First-principles data

Compound & Symmetry & expt. & Method & Result \\
\hline
ScIn₃Cr₂O₁₂ & #38 & - & r²SCAN & density 5.192 g/cm^3; avg. NN distance r_NN 1.879 angstrom; lattice parameter a 5.567 angstrom; cell length b 5.546 angstrom; cell parameter along the c axis 14.20 angstrom; average bond length from In to its 6 closest atoms 2.188 angstrom \\
In₁₂C₂PN₃ & #1 & - & r²SCAN & density 7.396 g/cm^3; avg. NN distance r_NN 2.384 angstrom; lattice parameter a 6.197 angstrom; cell length b 7.121 angstrom; cell parameter along the c axis 7.905 angstrom; average bond length from N to its 6 closest atoms 2.412 angstrom \\
ordered YAuSi₀.₅Ge₀.₅ & #8 & - & r²SCAN & density 8.965 g/cm^3; avg. NN distance r_NN 2.678 angstrom; lattice parameter a 17.01 angstrom; cell length b 4.339 angstrom; cell parameter along the c axis 7.530 angstrom; β (conventional cell) 116.3 ° \\
Co2CuAg4Al & P4mm & - & r²SCAN & density 9.090 g/cm^3; avg. NN distance r_NN 2.635 angstrom; lattice parameter a 2.830 angstrom; cell parameter along the c axis 14.59 angstrom; average bond length from Cu to its 12 closest atoms 2.741 angstrom; average bond length from Ag to its 12 closest atoms 2.796 angstrom \\
Co₅Sb₄ & #87 & - & GGA-PBEsol & density 8.718 g/cm^3; avg. NN distance r_NN 2.490 angstrom; lattice parameter a 9.117 angstrom; cell parameter along the c axis 3.583 angstrom; average bond length from Co to its 9 closest atoms 2.535 angstrom \\
Nb₅WPtAl & #25 & - & r²SCAN & density 10.65 g/cm^3; avg. NN distance r_NN 2.628 angstrom; lattice parameter a 5.125 angstrom; cell length b 5.132 angstrom; cell parameter along the c axis 5.162 angstrom; average bond length from W to its 14 closest atoms 2.978 angstrom \\
ordered CdTe₀.₂₅S₀.₅Se₀.₂₅ & #8 & - & HSE06 & density 5.213 g/cm^3; avg. NN distance r_NN 2.607 angstrom; lattice parameter a 15.99 angstrom; cell length b 4.336 angstrom; cell parameter along the c axis 7.496 angstrom; β (conventional cell) 118.0 ° \\
ordered ZrIn₀.₅Al₀.₃₇₅Ga₀.₁₂₅ & #139 & - & r²SCAN & density 6.781 g/cm^3; avg. NN distance r_NN 2.979 angstrom; lattice parameter a 6.147 angstrom; cell parameter along the c axis 17.37 angstrom; average bond length from Al to its 12 closest atoms 2.992 angstrom; average bond length from Ga to its 12 closest atoms 2.989 angstrom \\
Ta₆FeAlGa & #174 & - & r²SCAN & density 13.80 g/cm^3; avg. NN distance r_NN 2.612 angstrom; lattice parameter a 7.254 angstrom; cell parameter along the c axis 3.269 angstrom; average bond length from Al to its 9 closest atoms 2.754 angstrom; average bond length from Ga to its 9 closest atoms 2.740 angstrom \\
BaPbZr₂O₆ & #146 & - & r²SCAN & density 6.367 g/cm^3; avg. NN distance r_NN 2.160 angstrom; lattice parameter a 5.708 angstrom; cell parameter along the c axis 17.27 angstrom; average bond length from Pb to its 3 closest atoms 2.372 angstrom; average bond length from Ba to its 3 closest atoms 2.586 angstrom \\
TaCr₂S₆ & #162 & - & r2SCAN+D3(BJ) & density 4.722 g/cm^3; avg. NN distance r_NN 2.387 angstrom; lattice parameter a 5.846 angstrom; cell parameter along the c axis 5.671 angstrom; average bond length from Ta to its 6 closest atoms 2.435 angstrom; average bond length from Cr to its 6 closest atoms 2.381 angstrom \\
PtCd2Ag2 & Cm & - & r²SCAN & density 11.91 g/cm^3; avg. NN distance r_NN 2.851 angstrom; lattice parameter a 9.163 angstrom; cell length b 4.161 angstrom; cell parameter along the c axis 6.480 angstrom; β (conventional cell) 134.1 ° \\
InGa₃ScAlN₆ & #146 & - & r²SCAN & density 5.379 g/cm^3; avg. NN distance r_NN 1.949 angstrom; lattice parameter a 5.721 angstrom; cell parameter along the c axis 15.68 angstrom; average bond length from Al to its 4 closest atoms 1.879 angstrom; average bond length from Sc to its 4 closest atoms 2.089 angstrom \\
Ti₆Zn₇ & #166 & - & GGA-PBEsol & density 6.445 g/cm^3; avg. NN distance r_NN 2.562 angstrom; lattice parameter a 4.962 angstrom; cell parameter along the c axis 27.00 angstrom; average bond length from Ti to its 14 closest atoms 2.917 angstrom \\
Sn₂SiTe₃S & #8 & - & HSE06 & density 4.398 g/cm^3; avg. NN distance r_NN 2.442 angstrom; lattice parameter a 10.54 angstrom; cell length b 8.301 angstrom; cell parameter along the c axis 6.511 angstrom; β (conventional cell) 115.7 ° \\
ordered Cs₂Te₀.₅Se₂.₅ & #8 & - & r²SCAN & density 4.393 g/cm^3; avg. NN distance r_NN 2.937 angstrom; lattice parameter a 11.67 angstrom; cell length b 8.117 angstrom; cell parameter along the c axis 8.414 angstrom; β (conventional cell) 90.66 ° \\
Bi₆SeS₅Te₃ & #8 & - & HSE06+D3 & density 7.038 g/cm^3; avg. NN distance r_NN 2.830 angstrom; lattice parameter a 7.190 angstrom; cell length b 12.45 angstrom; cell parameter along the c axis 10.17 angstrom; β (conventional cell) 103.6 ° \\
Sn₂BiSbSe₄S & #8 & - & r²SCAN & density 5.841 g/cm^3; avg. NN distance r_NN 2.743 angstrom; lattice parameter a 13.31 angstrom; cell length b 5.861 angstrom; cell parameter along the c axis 9.412 angstrom; β (conventional cell) 134.8 ° \\
Y₂Mn₃FeGe₄ & #21 & - & GGA-PBEsol & density 7.167 g/cm^3; avg. NN distance r_NN 2.509 angstrom; lattice parameter a 5.468 angstrom; cell length b 10.68 angstrom; cell parameter along the c axis 5.467 angstrom; average bond length from Mn to its 4 closest atoms 2.386 angstrom \\
In6Ga2PNAs6 & P1 & - & r²SCAN & density 5.531 g/cm^3; avg. NN distance r_NN 2.395 angstrom; lattice parameter a 7.136 angstrom; cell length b 8.251 angstrom; cell parameter along the c axis 8.253 angstrom; average bond length from N to its 4 closest atoms 2.216 angstrom \\
ordered Mg₂Zn₀.₅Cd₀.₅Zr₂ & #65 & - & r²SCAN & density 4.998 g/cm^3; avg. NN distance r_NN 3.050 angstrom; lattice parameter a 4.463 angstrom; cell length b 21.34 angstrom; cell parameter along the c axis 4.464 angstrom; average bond length from Zn to its 12 closest atoms 3.053 angstrom \\
ordered BaLaSi₁.₅Ge₀.₅ & #8 & - & r²SCAN & density 4.992 g/cm^3; avg. NN distance r_NN 2.886 angstrom; lattice parameter a 14.89 angstrom; cell length b 4.672 angstrom; cell parameter along the c axis 6.781 angstrom; β (conventional cell) 90.26 ° \\
ordered Zn₀.₅Cd₀.₅SnSCl₂ & #12 & - & r2SCAN+rVV10 & density 4.394 g/cm^3; avg. NN distance r_NN 2.554 angstrom; lattice parameter a 12.86 angstrom; cell length b 3.932 angstrom; cell parameter along the c axis 9.293 angstrom; β (conventional cell) 92.15 ° \\
Zr₃TiNb₂Sn₂Pb & #38 & - & r²SCAN & density 8.203 g/cm^3; avg. NN distance r_NN 2.848 angstrom; lattice parameter a 3.897 angstrom; cell length b 13.14 angstrom; cell parameter along the c axis 7.526 angstrom; average bond length from Ti to its 4 closest atoms 2.754 angstrom \\
Sr₃Al₂As₄ & #12 & Sr3Al2As4 (monoclinic, C2/c): density = 4.259 g/cm³ (200 K, from X-ray cell) & r²SCAN & density 4.169 g/cm^3; avg. NN distance r_NN 2.635 angstrom; lattice parameter a 14.28 angstrom; cell length b 4.223 angstrom; β (conventional cell) 126.5 °; average bond length from Al to its 4 closest atoms 2.534 angstrom \\
Sr₅Ta₄O₁₅ & #164 & a = 5.67, c = 11.42 Å (Ba5Ta4O15 type) & HSE06 & density 7.252 g/cm^3; avg. NN distance r_NN 2.053 angstrom; lattice parameter a 5.662 angstrom; cell parameter along the c axis 11.56 angstrom; average bond length from Sr to its 9 closest atoms 2.762 angstrom \\
ZrV6Fe2 & C2/m & - & r²SCAN & density 7.035 g/cm^3; avg. NN distance r_NN 2.510 angstrom; lattice parameter a 9.598 angstrom; cell length b 2.960 angstrom; cell parameter along the c axis 9.024 angstrom; β (conventional cell) 110.5 ° \\
Sc₂Cu₅NiGe & #8 & - & r²SCAN & density 7.040 g/cm^3; avg. NN distance r_NN 2.431 angstrom; lattice parameter a 8.591 angstrom; cell length b 5.165 angstrom; cell parameter along the c axis 5.820 angstrom; β (conventional cell) 100.1 ° \\
CaSn₂Ge₂O₉ & #5 & - & HSE06 & density 4.950 g/cm^3; avg. NN distance r_NN 1.885 angstrom; lattice parameter a 7.470 angstrom; cell length b 11.52 angstrom; cell parameter along the c axis 5.008 angstrom; β (conventional cell) 118.1 ° \\
ordered Sc₃Al₀.₅Ga₀.₅O & #69 & - & r²SCAN & density 3.899 g/cm^3; avg. NN distance r_NN 2.355 angstrom; lattice parameter a 6.566 angstrom; cell length b 8.470 angstrom; cell parameter along the c axis 12.20 angstrom; average bond length from Ga to its 16 closest atoms 3.258 angstrom \\
In3Bi2SbS6 & Cm & - & r2SCAN+rVV10 & density 5.588 g/cm^3; avg. NN distance r_NN 2.704 angstrom; lattice parameter a 7.003 angstrom; cell length b 12.18 angstrom; cell parameter along the c axis 7.864 angstrom; β (conventional cell) 107.5 ° \\
V₆CrOs₄Ru & #44 & - & r²SCAN & density 12.72 g/cm^3; avg. NN distance r_NN 2.546 angstrom; lattice parameter a 4.210 angstrom; cell length b 5.977 angstrom; cell parameter along the c axis 12.66 angstrom; average bond length from Ru to its 8 closest atoms 2.611 angstrom \\